Calculated properties

[ωB97M-V with measured sublimation enthalpies] the reaction MoF5(g) + 5/2 CH3CH2OH(g) → Mo(s) + 5/2 CH3CHO(g) + 5 HF(g) (remark: this method missed its lab check): heat of reaction at 298 K (ΔH) = 1.26 eV
[ωB97M-V with measured sublimation enthalpies and rev-vdW-DF2's formation energy of the solid] the reaction MoCl5(g) + 13/4 SiH2I2(g) → MoSi2(s) + 5/4 SiCl4(g) + 13/2 HI(g) (remark: this method missed its lab check): heat of reaction at 298 K (ΔH) = -2.73 eV
[CCSD(T) with measured sublimation enthalpies and rev-vdW-DF2's formation energy of the solid] reaction NbCl5(gas) + 13/2 SiH3Cl(gas) ⟶ NbSi2(solid) + 5/4 SiCl4(gas) + 13/4 SiH2Cl2(gas) + 13/2 H2(gas): heat of reaction at 298 K (ΔH) = -3.95 eV
[CCSD(T) with measured sublimation enthalpies] reaction Ru(cymene)(chd)(g) + 43 O3(g) → Ru(s) + 16 CO2(g) + 43 O2(g) + 11 H2O(g), chd: 1,3-cyclohexadiene, cymene: p-cymene: heat of reaction at 298 K (ΔH) = -158.50 eV
[ωB97M(2) with measured sublimation enthalpies and rev-vdW-DF2's formation energy of the solid] the reaction 13/6 [Al(N(CH3)2)3]2(g) + TiBr4(g) → Al3Ti(s) + 4/3 AlBr3(g) + 13 CH3NCH2(g) + 13/2 H2(g) (remark: the same calculation in ωB97M-V missed its lab check): heat of reaction at 298 K (ΔH) = 21.28 eV
[ωB97M(2) with measured sublimation enthalpies and rev-vdW-DF2's formation energy of the solid] reaction Ni(CH2CHCH2)Cp(g) + 13/5 Al(C2H5)3(g) → NiAl(s) + 8/5 Al(C2H5)2Cp(g) + 23/5 C2H4(g) + 33/10 H2(g) (remark: the same calculation in ωB97M-V missed its lab check): heat of reaction at 298 K (ΔH) = 3.03 eV
[ωB97M-V with measured sublimation enthalpies and rev-vdW-DF2's formation energy of the solid] the reaction TiI4(g) + 4 SiH2I2(g) → TiSi2(s) + 2 SiI2(g) + 8 HI(g) (remark: this method missed its lab check): heat of reaction at 298 K (ΔH) = 6.44 eV
[ωB97M(2) with measured sublimation enthalpies] reaction Ni(Me-amd)2(g) → Ni(s) + HMe-amd(g) + CH3NC(CH3)NCH2(g), HMe-amd: N,N'-dimethylacetamidine, Me-amd: N,N'-dimethylacetamidinate (remark: the same calculation in ωB97M-V missed its lab check): heat of reaction at 298 K (ΔH) = 0.86 eV